First-principles data

- am-SiO2 with 4.1 F per nm² of surface, ligand transfer F* + SiCl(CH3)3 → Cl* + SiF(CH3)3, which hands Cl to a top Si atom (originally bonded to 3 O and 1 F), A = 1.45 nm² per surface cell: rev-vdW-DF2//r2SCAN+rVV10 (remark: r2SCAN+rVV10 missed its lab check on barriers; one patch of a glass that a learned potential made; the surface is metastable, as it has a lower form) activation barrier (from the adsorbed state) 1.70 eV, transition-state energy (relative to the separated reactants) 1.34 eV, reverse barrier (from the adsorbed products) 1.21 eV, overall barrier (largest rise from any state to a later one, desorption included) 1.70 eV
- Ge(100)-(2×1), with one H on each dimer atom, reaction Ge-H* + TiCl4 → Ge-Cl* + TiHCl3 (ligand's swap with surface hydrogen), 1.28 nm² cell: RPBE//r2SCAN+rVV10 (remark: not checked against measurements) activation barrier (from the adsorbed state) 0.96 eV, transition-state energy (relative to the separated reactants) 1.47 eV, reverse barrier (from the adsorbed products) 0.14 eV, overall barrier (largest rise from any state to a later one, desorption included) 1.47 eV